With DFT-r2SCAN, we obtain for an O atom (bonded to 4 Zn; 3.02 Å from the defect) at interstitial H (charge -1; as H on metal; nearest metals Ga at 1.6 Å, Zn at 1.7 Å, Zn at 2.8 Å, Ga at 3.1 Å and Zn at 3.4 Å) in amorphous Ga-Zn oxide (Ga:Zn = 1:2) (remark: such values missed their lab check; a learned potential made the glass; usually not the lowest form at this charge; includes a lasting rearrangement of the glass; the sign means little, as η is near 1) a quadrupole coupling C_Q of ¹⁷O of -1.90 MHz and a field-gradient asymmetry η of 0.97.
Calculations on an O atom (bonded to 3 Ga; 3.69 Å from the defect) (the lower in coupling of 2 such) at interstitial H (charge -1; as H on metal; nearest metals Ga at 1.5 Å, Ga at 2.6 Å, Ga at 3.4 Å, Ga at 3.4 Å and Ga at 3.5 Å) in Ga2O3 in the amorphous phase with DFT-r2SCAN (remark: such values missed their lab check; a learned potential made the glass; usually not the lowest form at this charge) yield a quadrupole coupling C_Q of ¹⁷O of 4.91 MHz and a field-gradient asymmetry η of 0.38.
With LAK on r2SCAN geometries, we obtain for an O atom (bonded to 3 In and 1 Zn; 2.99 Å from the defect) at interstitial H (charge -1; as a hydroxyl; nearest metals In at 2.6 Å, In at 2.6 Å, In at 2.8 Å, In at 2.9 Å and Zn at 2.9 Å) in amorphous In-Ga-Zn oxide (In:Ga:Zn = 10:1:1) (remark: such values missed their lab check; a learned potential made the glass; metals trap two of the electrons, and in HSE06 such forms are almost never as stable as charge +1; includes a lasting rearrangement of the glass) a quadrupole coupling C_Q of ¹⁷O of -2.41 MHz.
Calculations on an O atom (bonded to 2 In and 2 Zn; to 2 In and 1 Zn without the defect; 3.43 Å from the defect) at interstitial H (charge -1; as a hydroxyl; nearest metals Zn at 2.5 Å, Zn at 2.8 Å, In at 2.8 Å, In at 2.8 Å and Zn at 2.8 Å) in amorphous In-Ga-Zn oxide (In:Ga:Zn = 5:1:3) with LAK on r2SCAN geometries (remark: such values missed their lab check; a learned potential made the glass; it may ionize in a larger cell; metals trap two of the electrons, and in HSE06 such forms are almost never as stable as charge +1; includes a lasting rearrangement of the glass) yield a quadrupole coupling C_Q of ¹⁷O of -3.36 MHz.
Calculations on an O atom (bonded to 4 In; 2.50 Å from the defect) at an O vacancy with one H 2.8 Å away (charge -1; as H on metal; the missing O was bonded to 3 In; the metals nearest to the vacant site are In at 1.5 Å, In at 1.9 Å, In at 2.3 Å, In at 2.8 Å and In at 3.4 Å) in amorphous In-Zn-O with In:Zn = 5:1 with DFT-r2SCAN (remark: such values missed their lab check; a learned potential made the glass; metals trap two of the electrons, and in HSE06 such forms are almost never as stable as charge +1) yield a quadrupole coupling C_Q of ¹⁷O of -1.87 MHz and a field-gradient asymmetry η of 0.59.
Calculations on an O atom (bonded to 3 Ga; 3.12 Å from the defect) at an O vacancy (charge 0; the missing O was bonded to 3 Ga; nearest metals Ga at 1.5 Å, Ga at 1.6 Å, Ga at 2.3 Å, In at 3.5 Å and Ga at 3.7 Å) in amorphous In-Ga-O with In:Ga = 1:5 with DFT-r2SCAN (remark: such values missed their lab check; a learned potential made the glass) yield a quadrupole coupling C_Q of ¹⁷O of 6.06 MHz and a field-gradient asymmetry η of 0.72.
With LAK on r2SCAN geometries, we obtain for an O atom (bonded to 1 In and 2 Ga; 2.32 Å from the defect) at interstitial H (charge -1; as H on metal; nearest metals In at 1.8 Å, In at 2.3 Å, Ga at 2.4 Å, Ga at 2.6 Å and Ga at 2.9 Å) in amorphous In-Ga-O with In:Ga = 3:1 (remark: such values missed their lab check; a learned potential made the glass; it may ionize in a larger cell; usually not the lowest form at this charge) a quadrupole coupling C_Q of ¹⁷O of 5.47 MHz.
With HSE06 on r2SCAN geometries, we obtain for an O atom (bonded to 3 In and 1 Ga; 3.72 Å from the defect) at interstitial H (charge +1; as a hydroxyl; nearest metals In at 2.5 Å, In at 2.7 Å, Ga at 2.7 Å, In at 2.7 Å and In at 2.9 Å) in amorphous In-Ga-O with In:Ga = 2:1 (remark: such values missed their lab check; a learned potential made the glass) a quadrupole coupling C_Q of ¹⁷O of -2.65 MHz.
With HSE06 on r2SCAN geometries, we obtain for an O atom (bonded to 2 In and 2 Zn; 2.93 Å from the defect) at an O vacancy (charge +2; the missing O was bonded to 2 In and 1 Zn; nearest metals Zn at 2.2 Å, In at 2.3 Å, In at 2.4 Å, Zn at 2.7 Å and In at 3.0 Å) in In-Ga-Zn oxide (amorphous, 3:1:2 metal atomic ratio) (remark: such values missed their lab check; a learned potential made the glass; includes a lasting rearrangement of the glass) a quadrupole coupling C_Q of ¹⁷O of 2.36 MHz.
Calculations on an O atom (bonded to 1 In, 1 Ga and 1 Zn; 2.82 Å from the defect) at an O vacancy holding one H (charge +1; as H on metal; the missing O was bonded to 1 Ga and 3 Zn; nearest metals Zn at 1.8 Å, Zn at 1.8 Å, Zn at 2.2 Å, Ga at 2.7 Å and Zn at 3.3 Å) in In-Ga-Zn oxide (amorphous, 1:1:2 metal atomic ratio) with LAK on r2SCAN geometries (remark: such values missed their lab check; a learned potential made the glass) yield a quadrupole coupling C_Q of ¹⁷O of 3.65 MHz.
With DFT-r2SCAN, we obtain for an O atom (bonded to 1 In, 1 Ga and 1 Zn; 3.42 Å from the defect) at an O vacancy (charge +2; the missing O was bonded to 1 In, 1 Ga and 1 Zn; nearest metals Ga at 2.0 Å, Zn at 2.3 Å, In at 2.8 Å, Ga at 3.1 Å and Zn at 3.1 Å) in In-Ga-Zn oxide (amorphous, 1:4:1 metal atomic ratio) (remark: such values missed their lab check; a learned potential made the glass; includes a lasting rearrangement of the glass) a quadrupole coupling C_Q of ¹⁷O of 5.86 MHz and a field-gradient asymmetry η of 0.75.
Calculations on an O atom (bonded to 4 Zn; 2.99 Å from the defect) at an O vacancy (charge +2; the missing O was bonded to 1 In, 1 Ga and 2 Zn; nearest metals Zn at 2.6 Å, In at 2.6 Å, Ga at 2.7 Å, Zn at 2.8 Å and Ga at 3.2 Å) in In-Ga-Zn oxide (amorphous, 1:1:4 metal atomic ratio) with HSE06 on r2SCAN geometries (remark: such values missed their lab check; a learned potential made the glass) yield a quadrupole coupling C_Q of ¹⁷O of 1.99 MHz.
Calculations on an O atom (bonded to 3 In; to 3 In and 1 Ga without the defect; 3.65 Å from the defect) at an O vacancy holding one H (charge -1; as H on metal; the missing O was bonded to 3 In and 1 Ga; nearest metals Ga at 1.7 Å, In at 2.0 Å, In at 2.4 Å, In at 2.7 Å and In at 2.9 Å) in amorphous In-Ga oxide (In:Ga = 1:1) with DFT-r2SCAN (remark: such values missed their lab check; a learned potential made the glass; the structure isn't a minimum in HSE06; it may ionize in a larger cell; metals trap two of the electrons, and in HSE06 such forms are almost never as stable as charge +1) yield a quadrupole coupling C_Q of ¹⁷O of 3.05 MHz and a field-gradient asymmetry η of 0.26.
With LAK on r2SCAN geometries, we obtain for an O atom (bonded to 3 In and 1 Zn; 2.86 Å from the defect) at an O vacancy with one H 2.7 Å away (charge -1; as H on metal; the missing O was bonded to 1 In and 3 Zn; the metals nearest to the vacant site are Zn at 1.6 Å, Zn at 1.8 Å, In at 2.0 Å, Zn at 2.2 Å and Zn at 3.1 Å) in amorphous In-Ga-Zn oxide (In:Ga:Zn = 5:1:6) (remark: such values missed their lab check; a learned potential made the glass; it may ionize in a larger cell; metals trap two of the electrons, and in HSE06 such forms are almost never as stable as charge +1; the sign means little, as η is near 1) a quadrupole coupling C_Q of ¹⁷O of -1.16 MHz.
With LAK on r2SCAN geometries, we obtain for an O atom (bonded to 1 Ga and 3 Zn; 3.83 Å from the defect) at interstitial H (charge +1; as a hydroxyl; nearest metals Zn at 2.4 Å, Zn at 2.5 Å, Zn at 2.6 Å, Zn at 2.6 Å and Ga at 2.8 Å) in amorphous Ga-Zn oxide (Ga:Zn = 1:5) (remark: such values missed their lab check; a learned potential made the glass) a quadrupole coupling C_Q of ¹⁷O of -2.23 MHz.
Calculations on an O atom (bonded to 3 In; 2.68 Å from the defect) at an O vacancy holding one H (charge +1; as H on metal; the missing O was bonded to 4 In; nearest metals In at 1.9 Å, In at 2.4 Å, In at 2.4 Å, In at 2.8 Å and Zn at 3.5 Å) in amorphous In-Zn oxide (In:Zn = 2:1) with HSE06 on r2SCAN geometries (remark: such values missed their lab check; a learned potential made the glass) yield a quadrupole coupling C_Q of ¹⁷O of 4.51 MHz.
With LAK on r2SCAN geometries, we obtain for an O atom (neighbours Zn at 1.93 Å (which has 3 O), In at 2.19 Å (6 O), In at 2.20 Å (6 O), In at 2.32 Å (5 O); 2.56 Å from the defect) at an O vacancy (charge +2; the missing O was bonded to 2 In and 2 Zn; nearest metals Zn at 2.4 Å, In at 2.5 Å, Zn at 2.7 Å, In at 2.8 Å and Zn at 2.9 Å) in amorphous In-Zn oxide (In:Zn = 1:1) (remark: such values missed their lab check; a learned potential made the glass) a quadrupole coupling C_Q of ¹⁷O of 2.40 MHz and a field-gradient asymmetry η of 0.30.
Calculations on an O atom (bonded to 2 Ga and 1 Zn; 2.87 Å from the defect) at an O vacancy (charge +2; the missing O was bonded to 2 Ga and 1 Zn; nearest metals Ga at 3.0 Å, Zn at 3.0 Å, Ga at 3.0 Å, Ga at 3.0 Å and Ga at 3.7 Å) in amorphous Ga-Zn-O with Ga:Zn = 1:1 with DFT-r2SCAN (remark: such values missed their lab check; a learned potential made the glass; includes a lasting rearrangement of the glass) yield a quadrupole coupling C_Q of ¹⁷O of 3.97 MHz and a field-gradient asymmetry η of 0.84.
With r2SCAN with semicore states, we obtain for an O atom (bonded to 3 In and 1 Zn at 1.91 to 2.46 Å) in In-Ga-Zn oxide (amorphous, 3:1:1 metal atomic ratio) (non-defective cell, melt-quench realization 6) (remark: such values missed their lab check; a learned potential made the glass; the sign means little, as η is near 1) a quadrupole coupling C_Q of ¹⁷O of -3.10 MHz.
Calculations on an O atom (neighbours In at 2.05 Å (which has 4 O), In at 2.14 Å (4 O), In at 2.24 Å (6 O), In at 2.51 Å (6 O); 1.92 Å from the defect) at an O vacancy with one H 3.8 Å away (charge -1; as H on metal; the missing O was bonded to 3 In; the metals nearest to the vacant site are In at 1.8 Å, In at 1.9 Å, In at 2.2 Å, In at 3.5 Å and In at 3.5 Å) in In2O3 in the amorphous phase with HSE06 on r2SCAN geometries (remark: such values missed their lab check; a learned potential made the glass; it may ionize in a larger cell; metals trap two of the electrons, and in HSE06 such forms are almost never as stable as charge +1) yield a quadrupole coupling C_Q of ¹⁷O of 4.01 MHz and a field-gradient asymmetry η of 0.39.
Calculations on an O atom (bonded to 1 In, 1 Ga and 1 Zn; 2.74 Å from the defect) at an O vacancy holding two H (charge 0; as two H on metals; the missing O was bonded to 2 In, 1 Ga and 1 Zn; nearest metals In at 2.0 Å, Ga at 2.3 Å, Zn at 2.6 Å, In at 2.6 Å and Zn at 3.5 Å) in low-density amorphous InGaZnO4 (4.75 g/cm³) with LAK on r2SCAN geometries (remark: such values missed their lab check; a learned potential made the glass; includes a lasting rearrangement of the glass) yield a quadrupole coupling C_Q of ¹⁷O of 4.89 MHz.
With DFT-r2SCAN, we obtain for an O atom (bonded to 1 Ga and 2 Zn; 3.34 Å from the defect) at an O vacancy holding one H (charge -1; as H on metal; the missing O was bonded to 3 Ga; nearest metals Ga at 1.7 Å, Ga at 1.8 Å, Ga at 2.2 Å, Zn at 2.9 Å and Ga at 3.1 Å) in amorphous Ga-Zn oxide (Ga:Zn = 2:1) (remark: such values missed their lab check; a learned potential made the glass; metals trap two of the electrons) a quadrupole coupling C_Q of ¹⁷O of 5.53 MHz and a field-gradient asymmetry η of 0.56.
With DFT-r2SCAN, we obtain for an O atom (bonded to 1 In and 2 Ga; to 2 In and 2 Ga without the defect; 2.47 Å from the defect) at interstitial H (charge +1; as a hydroxyl; nearest metals Ga at 2.5 Å, In at 2.9 Å, In at 2.9 Å, Ga at 3.0 Å and Ga at 3.2 Å) in amorphous In-Ga-O with In:Ga = 1:2 (remark: such values missed their lab check; a learned potential made the glass; the structure isn't a minimum in HSE06) a quadrupole coupling C_Q of ¹⁷O of 3.88 MHz and a field-gradient asymmetry η of 0.33.
With DFT-r2SCAN, we obtain for an O atom (bonded to 2 In, 1 Ga and 1 Zn; 2.87 Å from the defect) at an O vacancy holding one H (charge +1; as H on metal; the missing O was bonded to 2 In, 1 Ga and 1 Zn; nearest metals In at 2.0 Å, In at 2.1 Å, Ga at 2.7 Å, Zn at 2.9 Å and Zn at 3.0 Å) in In-Ga-Zn oxide (amorphous, 3:2:1 metal atomic ratio) (remark: such values missed their lab check; a learned potential made the glass) a quadrupole coupling C_Q of ¹⁷O of -2.26 MHz and a field-gradient asymmetry η of 0.46.
Calculations on an O atom (bonded to 2 Ga and 2 Zn; 3.39 Å from the defect) at an O vacancy (charge 0; the missing O was bonded to 2 Ga and 1 Zn; nearest metals Ga at 1.6 Å, Ga at 1.9 Å, Zn at 2.6 Å, Ga at 3.0 Å and Ga at 3.1 Å) in amorphous In-Ga-Zn oxide (In:Ga:Zn = 1:2:1) with HSE06 on r2SCAN geometries (remark: such values missed their lab check; a learned potential made the glass) yield a quadrupole coupling C_Q of ¹⁷O of -3.78 MHz.
Calculations on an O atom (bonded to 2 In and 2 Zn; 3.74 Å from the defect) at interstitial H (charge -1; as a hydroxyl; nearest metals Zn at 2.4 Å, Ga at 2.5 Å, Ga at 2.5 Å, Ga at 2.6 Å and Zn at 3.3 Å) in In-Ga-Zn oxide (amorphous, 2:1:3 metal atomic ratio) with DFT-r2SCAN (remark: such values missed their lab check; a learned potential made the glass; metals trap two of the electrons, and in HSE06 such forms are almost never as stable as charge +1; includes a lasting rearrangement of the glass) yield a quadrupole coupling C_Q of ¹⁷O of -3.47 MHz and a field-gradient asymmetry η of 0.50.
Calculations on an O atom (bonded to 3 Ga; 2.71 Å from the defect) at an O vacancy holding one H (charge -1; as H on metal; the missing O was bonded to 3 Ga; nearest metals Ga at 1.8 Å, Ga at 1.8 Å, Ga at 1.9 Å, Zn at 3.6 Å and Ga at 3.6 Å) in amorphous Ga-Zn oxide (Ga:Zn = 5:1) with HSE06 on r2SCAN geometries (remark: such values missed their lab check; a learned potential made the glass; metals trap two of the electrons) yield a quadrupole coupling C_Q of ¹⁷O of 5.42 MHz.
Calculations on an O atom (bonded to 1 In and 3 Zn; 3.03 Å from the defect) at interstitial H (charge -1; as H on metal; nearest metals Zn at 1.6 Å, Zn at 2.4 Å, Zn at 2.4 Å, Zn at 2.7 Å and Zn at 3.2 Å) in amorphous In-Zn oxide (In:Zn = 1:3) with DFT-r2SCAN (remark: such values missed their lab check; a learned potential made the glass; usually not the lowest form at this charge; includes a lasting rearrangement of the glass) yield a quadrupole coupling C_Q of ¹⁷O of 1.47 MHz and a field-gradient asymmetry η of 0.54.
With LAK on r2SCAN geometries, we obtain for an O atom (neighbours Ga at 1.84 Å (which has 4 O), Zn at 1.99 Å (3 O), In at 2.14 Å (5 O); 2.62 Å from the defect) at an O vacancy with one H 2.3 Å away (charge -1; as H on metal; the missing O was bonded to 2 In and 1 Zn; the metals nearest to the vacant site are In at 1.6 Å, In at 1.8 Å, Zn at 2.3 Å, Zn at 2.8 Å and Zn at 3.3 Å) in In-Ga-Zn oxide (amorphous, 2:1:2 metal atomic ratio) (remark: such values missed their lab check; a learned potential made the glass; metals trap two of the electrons, and in HSE06 such forms are almost never as stable as charge +1) a quadrupole coupling C_Q of ¹⁷O of 4.38 MHz and a field-gradient asymmetry η of 0.78.
Calculations on an O atom (bonded to 1 In, 1 Ga and 2 Zn at 1.89 to 2.36 Å) in In-Ga-Zn oxide (amorphous, 1:3:6 metal atomic ratio) (non-defective cell, melt-quench realization 6) with LAK on r2SCAN geometries (remark: such values missed their lab check; a learned potential made the glass) yield a quadrupole coupling C_Q of ¹⁷O of 3.14 MHz.
Calculations on an O atom (bonded to 4 Zn; 2.72 Å from the defect) at an O vacancy with one H 2.9 Å away (charge -1; as H on metal; the missing O was bonded to 4 Zn; the metals nearest to the vacant site are Zn at 1.5 Å, Zn at 1.6 Å, Zn at 1.8 Å, Zn at 2.3 Å and Zn at 3.2 Å) in amorphous In-Zn-O with In:Zn = 1:2 with LAK on r2SCAN geometries (remark: such values missed their lab check; a learned potential made the glass; it may ionize in a larger cell; metals trap two of the electrons, and in HSE06 such forms are almost never as stable as charge +1) yield a quadrupole coupling C_Q of ¹⁷O of -2.29 MHz.